formula & case & functional & remark & result \\
\hline
NH$_2$NH coadsorbed with acac on Ru(0001) (acac preadsorbed at 1.9 nm⁻²) & 1.59 nm² cell, acac: acetylacetonate & rev-vdW-DF2 & - & net Bader charge on the adsorbate -0.25 e; work function change on adsorption -0.21 eV; highest harmonic wavenumber of the adsorbate 3333 cm-1 \\
CO on Mo(110) precovered with 0.5 ML O in threefold hollow sites, (2×1) cell & non-dissociative adsorption, θ = 0.89 nm⁻² & r2SCAN+rVV10 & - & net Bader charge on the adsorbate -0.43 e; work function change on adsorption 0.23 eV \\
Cl* on Ge(100)-(2×1) (1 OH + 1 H per dimer, all OH on the same side of the row) & surface coverage 0.78 /nm² & r2SCAN+rVV10 & a self-trapped state could be lower; the gap nearly closes, so it's sensitive to the cell and method & net Bader charge on the adsorbate -0.71 e; vacuum level shift on adsorption 0.86 eV; magnitude of the adsorbate's Hirshfeld spin moment 0.03 μB \\
W(CO)$_6$ adsorbed on Ir(111)-(2×2)-O with 0.25 ML O in fcc hollows & non-dissociative adsorption, θ = 0.98 nm⁻² & r2SCAN+rVV10 & at best metastable, as a reacted form is lower in r2SCAN+rVV10 & net Bader charge on the adsorbate -0.02 e; work function change on adsorption -0.50 eV \\
H$_2$S on chlorinated m-HfO$_2$($\bar{1}$11) with 2.3 on-top and 6.9 bridge-bonded Cl per nm² & non-dissociative adsorption, θ = 0.76 nm⁻² & r2SCAN+rVV10 & - & net Bader charge on the adsorbate 0.02 e; vacuum level shift on adsorption 0.00 eV \\
acetone adsorbed on TiN(111), with a full layer of O in the places of the next N & non-dissociative adsorption, θ = 1.08 nm⁻² & r2SCAN+rVV10 & an idealized termination; a bond of the surface opens & net Bader charge on the adsorbate 0.00 e; work function change on adsorption -2.64 eV \\
SiCl2N(CH3)2 adsorbed on Si-terminated Mo3Si(110) & - & rev-vdW-DF2 & - & net Bader charge on the adsorbate -0.58 e; work function change on adsorption (one adsorbate per 1.35 nm²) -0.22 eV; highest harmonic wavenumber of the adsorbate 3027 cm-1 \\
cyclo[CH$_2$CH$_2$CHCHCH$_2$CHCHCH]* on Rh(111) & - & rev-vdW-DF2 & - & net Bader charge on the adsorbate -0.14 e; work function change on adsorption (one adsorbate per 1.01 nm²) -1.29 eV; highest harmonic wavenumber of the adsorbate 2971 cm-1 \\
CH2CHCH adsorbed on Al/Ni-terminated NiAl(110) precovered with 6.4 Al(CH3) per nm² & 0.94 nm² cell & rev-vdW-DF2 & the layer rearranges into a higher form than its reference, and a lower one may exist; an adsorbed state may be short-lived & net Bader charge on the adsorbate -1.58 e; work function change on adsorption -0.12 eV; highest harmonic wavenumber of the adsorbate 3007 cm-1 \\
Me2O adsorbed on bare Cu(111) & non-dissociative adsorption, θ = 1.14 nm⁻² & r2SCAN+rVV10 & - & net Bader charge on the adsorbate -0.01 e; work function change on adsorption -1.01 eV \\
AlHMe2 adsorbed on bare W(110) & non-dissociative adsorption, θ = 0.88 nm⁻² & r2SCAN+rVV10 & at best metastable, as a reacted form is lower in r2SCAN+rVV10 & net Bader charge on the adsorbate 0.02 e; work function change on adsorption -0.36 eV \\
Al(CH$_3$)$_2$Cl$_2$(ads) on Al$_3$Ta(110) with Al termination & - & rev-vdW-DF2 & - & net Bader charge on the adsorbate -0.94 e; work function change on adsorption (one adsorbate per 1.4 nm²) 0.36 eV; highest harmonic wavenumber of the adsorbate 3012 cm-1 \\
cyclo[CCCH$_2$CHCCCHCH](ads) on IrAl(110), Al/Ir-terminated & - & rev-vdW-DF2 & - & net Bader charge on the adsorbate -1.82 e; work function change on adsorption (one adsorbate per 1.02 nm²) -0.93 eV; highest harmonic wavenumber of the adsorbate 3083 cm-1 \\
adsorbed MoCl$_5$ on tetragonal MoSi$_2$(112) (Si termination, Si precoverage 16.9 nm⁻²) & A = 1.24 nm² & rev-vdW-DF2 & the surface itself rearranges; the layer rearranges into a lower form than its reference; the layer has a lower arrangement that the search missed & net Bader charge on the adsorbate -1.71 e; work function change on adsorption 0.76 eV; highest harmonic wavenumber of the adsorbate 353 cm-1 \\
Si(OEt)4 adsorbed on hydroxylated anatase TiO2(001), with 4.7 terminal OH per nm² & non-dissociative adsorption, θ = 0.78 nm⁻² & r2SCAN+rVV10 & the real surface's reconstruction is left out & net Bader charge on the adsorbate 0.23 e; vacuum level shift on adsorption -0.96 eV \\
Ti-precovered (17.6 atoms/nm²), Si-terminated C54-TiSi$_2$(111) with adsorbed SiH$_3$ & A = 1.36 nm² & rev-vdW-DF2 & the program warned about an electronic state; an adsorbed state may be short-lived & net Bader charge on the adsorbate -1.28 e; work function change on adsorption 0.13 eV; highest harmonic wavenumber of the adsorbate 1688 cm-1 \\
CH2CHCH2 adsorbed on Ni-terminated δ-Ni2Si(100) (axes b < a < c) & - & rev-vdW-DF2 & - & net Bader charge on the adsorbate -0.18 e; work function change on adsorption (one adsorbate per 1.05 nm²) -0.40 eV; highest harmonic wavenumber of the adsorbate 3117 cm-1 \\
CO$_2$ adsorbate on non-crystalline SiO$_2$ with an areal density of 4.1 Si-CH$_3$ groups per nm² & non-dissociative adsorption, θ = 0.69 nm⁻² & r2SCAN+rVV10 & one small patch, and a learned potential made the glass; at best metastable, as a reacted form is lower in r2SCAN+rVV10 & net Bader charge on the adsorbate -0.01 e; vacuum level shift on adsorption 0.03 eV \\
CH$_2$NC adsorbate on the Ni/Si-terminated NiSi(111) facet & - & rev-vdW-DF2 & - & net Bader charge on the adsorbate -1.90 e; work function change on adsorption (one adsorbate per 1.16 nm²) -0.32 eV; highest harmonic wavenumber of the adsorbate 3024 cm-1 \\
cyclo[CH(SiI$_2$)CHCHCHCH] adsorbate on the Si-terminated PtSi(011) facet (axes b < a < c) & - & rev-vdW-DF2 & - & net Bader charge on the adsorbate -0.80 e; work function change on adsorption (one adsorbate per 1.58 nm²) -0.42 eV; highest harmonic wavenumber of the adsorbate 3102 cm-1 \\
Rh(C$_2$H$_5$)(PF$_3$)$_2$ adsorbate on the Al/Rh-terminated RhAl(110) facet & - & rev-vdW-DF2 & - & net Bader charge on the adsorbate -0.74 e; work function change on adsorption (one adsorbate per 1.77 nm²) 0.07 eV; highest harmonic wavenumber of the adsorbate 3023 cm-1 \\
OH/β-Si$_3$N$_4$(0001) with 6.0 NH$_2$ and 6.0 NH per nm² & non-dissociative adsorption, θ = 0.67 nm⁻² & r2SCAN+rVV10 & a self-trapped state could be lower; the gap nearly closes, so it's sensitive to the cell and method & net Bader charge on the adsorbate -0.76 e; vacuum level shift on adsorption 1.03 eV; magnitude of the adsorbate's Hirshfeld spin moment 0.00 μB \\
HCO adsorbed on Al/Co-terminated CoAl(110) & - & rev-vdW-DF2 & - & net Bader charge on the adsorbate -1.09 e; work function change on adsorption (one adsorbate per 0.91 nm²) -0.10 eV; highest harmonic wavenumber of the adsorbate 2900 cm-1 \\
SiH$_2$I adsorbate on the silicon-terminated (111) face of CoSi$_2$ already covered by 16.1 additional silicon atoms per square nanometer & A = 1.12 nm² & rev-vdW-DF2 & - & net Bader charge on the adsorbate 0.03 e; work function change on adsorption -0.13 eV; highest harmonic wavenumber of the adsorbate 2158 cm-1 \\
Sc(C2H5)Cp2 adsorbed on Al/Sc-terminated Al3Sc(111) & - & rev-vdW-DF2 & some starts fell apart, so it may be short-lived & net Bader charge on the adsorbate -0.46 e; work function change on adsorption (one adsorbate per 2.03 nm²) -0.63 eV; highest harmonic wavenumber of the adsorbate 3153 cm-1 \\
CH$_3$C(C)C(CH$_2$)CH$_2$(ads) on RuAl(100) with Al termination & - & rev-vdW-DF2 & - & net Bader charge on the adsorbate -2.17 e; work function change on adsorption (one adsorbate per 1.07 nm²) -0.21 eV; highest harmonic wavenumber of the adsorbate 3072 cm-1 \\
adsorbed H$_2$ on unpassivated Si(100) with a p(2×2) buckled-dimer reconstruction & non-dissociative adsorption, θ = 0.85 nm⁻² & r2SCAN+rVV10 & - & net Bader charge on the adsorbate -0.01 e; vacuum level shift on adsorption -0.03 eV \\
NH$_3$ adsorbed on hydroxylated bixbyite In$_2$O$_3$(111) with 3.4 × 10¹⁴ bridging OH per cm² & non-dissociative adsorption, θ = 0.56 nm⁻² & r2SCAN+rVV10 & - & net Bader charge on the adsorbate 0.10 e; vacuum level shift on adsorption -0.24 eV \\
trimethylsilyl chloride adsorbed on the bare (110) surface of GaAs & non-dissociative adsorption, θ = 0.74 nm⁻² & r2SCAN+rVV10 & - & net Bader charge on the adsorbate 0.02 e; vacuum level shift on adsorption -0.83 eV \\
Hf(NEtMe)4 adsorbed on hydroxylated hexagonal La2O3(0001), with 10.0 OH per nm² & non-dissociative adsorption, θ = 0.83 nm⁻² & r2SCAN+rVV10 & one of several forms of this termination; the surface is metastable, as it has a lower form; a bond of the surface opens & net Bader charge on the adsorbate -0.05 e; vacuum level shift on adsorption 0.76 eV \\
HfCl$_4$ on the bare GaSb(110) surface & non-dissociative adsorption, θ = 0.63 nm⁻² & r2SCAN+rVV10 & - & net Bader charge on the adsorbate -0.18 e; vacuum level shift on adsorption 0.26 eV \\
TaCl5 adsorbed on θ-TaN(0001), with a full layer of NH in the places of the next N & coverage 1.12 per nm², intact & r2SCAN+rVV10 & an idealized termination & net Bader charge on the adsorbate -0.35 e; work function change on adsorption 1.08 eV \\